Calculated properties

According to the study of doping limits (r²SCAN, against HSE06's band edges), TiNbSbO6 (space group Cc) has a p-type Fermi-level pinning energy above the valence-band maximum of 1.74 eV.